First-principles data

With r²SCAN, we obtain for Pt at the Σ5 (310)/[001] symmetric tilt GB in body-centred cubic Mo (energetically preferred interstitial position, 0.78 nm² of boundary area per solute atom) (remark: this method missed its lab check) a segregation energy from a substitutional site in bulk Mo (negative if bound) of 0.83 eV.